First-principles data

PBEsol predicts that Nb2 Sb4 Si4 Ta1 V1 (space group I4mm) (on the lattice of Nb2TaVGe4Sb4) has a density of states within about 0.4 eV of the Fermi level of 0.291 states/eV per atom.
HSE06 gives Ag2 Au1 Cd1 Sc4 (space group R-3m) (+3% uniaxial strain along [0001], other dimensions held) a calculated band gap of 0.00 eV.
r2SCAN+D3(BJ)+SOC gives CCl3F (space group Pnma) a volume of 22.5 Å³/atom.
r2SCAN predicts that O6 Sb1 Sc2 Ti1 (space group R3) has a formation energy of -2.98 eV/atom.